DFT results

Q: What does rev-vdW-DF2 give for gaseous Ga2(dmap)2(Me)4 (from the crystal with space group P21/c, 4 formula units per primitive cell, hypothetical packing copied from the In analogue, an ordered model of a disordered crystal)?
A: The electric dipole moment is 0.00 D, the Ga-O bond length (avg.) is 2.023 Å, the Ga-C bond length (avg.) is 1.979 Å and the Ga-N bond length (avg.) is 2.605 Å.

Task: estimate the CCSD(T)//ωB97X-D3(BJ) result for gaseous BH2(AsH3) (name: (arsine)dihydridoboron) (remark: not checked against measurements; the neutral has a lower form).
Answer: IE_v 6.68 eV, adiabatic IE 6.48 eV and adiabatic EA (anion rearranges during geometry optimization) 3.49 eV